Computed values

Sn(NMe2)4 adsorbed on bare TiN(111), ending in Ti, coverage 1.08 per nm², reacted: split into SnC6H16N3 (on Ti), C2H6N (on Ti) and 2 × H (on Ti), 1 Sn-N and 2 C-H bonds opened
functional: rev-vdW-DF2
min. d(Sn–Ti), adsorbate Sn to surface Ti: 2.62 Å